{"formula": "pristine Pt(111)", "case": "ordered monolayer of the thiol C18H38S (R-SH → RS* + ½ H2, R = octadecyl), 3.75 molecules per nm², 1 per cell", "xc": "rev-vdW-DF2", "remark": "not checked against measurements", "SAM formation energy per molecule vs the unfunctionalized surface and gas-phase precursor (negative if exothermic) [eV]": -3.10, "area-normalised energy of reaction between the uncoated substrate and the vapour (negative when exothermic) [eV/nm²]": -11.6, "φ (uncoated substrate) [eV]": 5.97}